Computed values

PBEsol predicts that Cu2NiSnS4 (I-4) (-2.25% biaxial strain in the (001) plane, other dimensions held) has a net magnetization of 0.00 μB/atom.